First-principles data

lone Nb adatom on the CH3-terminated Si(111) surface, one CH3 per top-layer Si atom, before reaction with the surface; rev-vdW-DF2 (remark: the same calculation in r2SCAN+rVV10 missed its lab check; an atom lies within the surface; the program warned about an electronic state); binding energy against the free atom (positive if bound) 3.27 eV
GaAs [No. 216], Ni on Ga's site at the As core of the Lomer edge dislocation, Burgers vector 1/2⟨110⟩, line along ⟨110⟩, glide plane (001), core structure: 5/7 ring, one defect per 16.0 Å of line; r2SCAN (remark: this method missed its lab check in Si; may be much too strong, as the cell's other dislocations add to the shear; the clean dislocation would itself be charged; includes the potential of a charged line, which depends on the cell; the crystal between the cell's cores is strongly sheared); binding energy to the dislocation (positive if they attract, charge -1) 0.77 eV